DFT results

Within ωB97M-V//ωB97X-D3(BJ), the gas-phase dissociative electron attachment e⁻ + GeOI → GeO⁻ + I (remark: not checked against measurements) is found to have a thermochemical threshold at 0 K of -0.01 eV.